germanium atom replacing rhodium at the Σ3 [1-10](112) symmetric tilt grain boundary in RhAl of CsCl type, one solute per 0.87 nm² of boundary area
functional: RPBE
remark: not checked against measurements
energy of the solute at its most stable segregation site minus that on a substitutional site in bulk RhAl: -1.14 eV